compound, symmetry, system, method, remark, energy difference ΔE relative to the calculation started from ferromagnetic (FM) order [meV per Co atom]
C15 ZrCo2, Fd-3m, no spin, PW91, doubtful: it includes the strain energy of another functional's geometry, 0.04
cubic cobalt indium nitride Co3InN, Pm-3m, no spin, PBE, doubtful: it includes the strain energy of another functional's geometry, 66.55